Simulation summary

monoclinic gallium sesquioxide, Ca–Ga defect pair (Ca_Ga–Gaᵢ), charge +1, spin 1/2, on the Ga site with 6 O at a mean 2.00 Å, about C1 symmetry, nucleus: O with 3 Ga at 1.82 to 1.84 Å, 1.82 Å from the atom with the most spin by r2SCAN on HSE06 geometries (remark: this charge is never the stable one; in a test radical the isotropic part was over 25% off the all-electron value) -> ¹⁷O Fermi contact term -83.3 MHz, anisotropic ¹⁷O hyperfine coupling constant b (A∥ = a + 2b) -7.78 MHz
the reaction Ru(CH2CHCHCH2)(CO)3* → Ru(CH2CHCHCH)(CO)3* + H* on Ru(0001) precovered with 7.5 NH per nm², 1.59 nm² cell by harmonic transition-state theory on RPBE//rev-vdW-DF2 (remark: the layer has a lower arrangement that the search missed; may be too fast, as any rise to the separated fragments isn't counted) -> log10 of the reactive uptake coefficient at 300 °C, excluding site blocking by the layer -14.9
ScCl₃ + PH₃ → Sc(PH₂)Cl₂ + HCl (gas-phase protonolysis) by ωB97X-D3(BJ) -> newly formed Sc–P bond distance in product 1 2.50 Å, Mayer bond order of the first product's new scandium–phosphorus bond 1.06, Hirshfeld partial charge on the Sc atom of the first product 0.65 e, newly formed H–Cl bond distance in product 2 1.28 Å, second-product Mayer bond order for the newly created H–Cl bond 0.99
grain-boundary P in fcc Cu (Σ27 symmetric tilt, (115) plane, [1-10] axis), areal solute density 1/1.00 nm⁻² by DFT-PBEsol (remark: only its sign in r2SCAN was checked against measurements) -> Rice-Wang change in work of separation per solute atom, solute at its most stable site on either fracture surface (negative if embrittling) -0.91 eV
monoclinic HfO2 (space group P21/c), Nb on Hf's site next to Sr on Hf's site, charge -2, spin 1/2, about C1 symmetry, nucleus: Hf with 7 O at 2.04 to 2.25 Å, 3.55 Å from the atom with the most spin by DFT-HSE06 (remark: hardly checked against measurements for such a metal; the isotropic part lacks core polarization) -> ¹⁷⁷Hf Fermi contact hyperfine interaction 6.25 MHz, ¹⁷⁷Hf anisotropic hyperfine parameter b (A∥ = a + 2b) 0.28 MHz
α-cristobalite SiO2(101) with 4.9 single silanols per nm², band of the antisymmetric deformation of CH3 bonded to Hf (2 modes per cell) at the reacting site after the step O-H* + Hf(MeCp)2Me(OMe) → O-Hf(MeCp)2Me* + MeOH, 1.6 nm² cell by DFT-PBEsol (remark: such values missed their lab check in r2SCAN+rVV10; the product may have lower forms) -> intensity-weighted mean harmonic frequency 1381 1/cm
amorphous In-Zn oxide (In:Zn = 1:2), O atom (bonded to 1 In and 3 Zn; 2.65 Å from the defect) at an O vacancy with one H 2.9 Å away (charge -1; as H on metal; the missing O was bonded to 4 Zn; the metals nearest to the vacant site are Zn at 1.5 Å, Zn at 1.6 Å, Zn at 1.8 Å, Zn at 2.3 Å and Zn at 3.2 Å) by DFT-r2SCAN (remark: such values missed their lab check; a learned potential made the glass; it may ionize in a larger cell; metals trap two of the electrons, and in HSE06 such forms are almost never as stable as charge +1) -> ¹⁷O quadrupolar coupling constant C_Q -2.39 MHz, EFG tensor asymmetry 0.36
amorphous oxide of Ga and Zn in the atomic ratio 1:1, O atom (bonded to 2 Ga and 1 Zn; 3.25 Å from the defect) at an O vacancy holding one H (charge +1; as H on metal; the missing O was bonded to 1 Ga and 3 Zn; nearest metals Zn at 1.9 Å, Zn at 1.9 Å, Ga at 2.0 Å, Zn at 2.4 Å and Zn at 3.7 Å) by LAK on r2SCAN geometries (remark: such values missed their lab check; a learned potential made the glass; the sign means little, as η is near 1) -> ¹⁷O quadrupolar coupling constant C_Q 4.14 MHz